Cs4PdPtTe4 (space group C2/m); BLYP; directionally averaged hole effective mass (harmonic mean) 1.349 m0; mixing enthalpy with respect to Immm Cs$_{2}$PdTe$_{2}$ and Immm Cs$_{2}$PtTe$_{2}$ 1.491 meV per atom
CaGa$_{2}$SiN$_{4}$ (space group #121); GGA-PBEsol; formation enthalpy -0.87 eV/atom
(110) PtCuAl surface (space group #216), 10.2-Å-thick slab; r2SCAN meta-GGA; calculated energy gap 0.00 eV
MnAl$_{10}$Au$_{2}$ (space group #12), far configuration; PBEsol+DMFT (remark: doubtful: the result may owe much to the strain of another method's geometry); largest lasting magnetic moment of any d shell in the paramagnetic regime 1.250 μB; largest instantaneous d-shell magnetic moment 2.251 μB
In$_{2}$MnZnF$_{6}$ (space group #225), manganese-site iron, 1 of 4 replaced; r2SCAN meta-GGA; length of lattice vector a 8.330 Å; mean dopant-site bond length (CN = 6) 2.089 Å; volume change per atom -0.575 %
(11$\bar{2}$0) Co$_{2}$PdNi surface (space group #187), 3.8-Å-thick slab; PET-OMat-S (machine-learned potential); surface energy 2.04 J m-2
(001) NaIn$_{2}$I$_{3}$ surface (space group #71), 21.5-Å-thick slab; DFT-LDA; surface energy 0.25 J m-2
Hf$_{3}$AlN (space group #63), hafnium-site cadmium (14-fold site), 1 of 18 replaced; OFR2 (remark: doubtful: it includes the strain energy of another functional's geometry); substitution energy 2.65 eV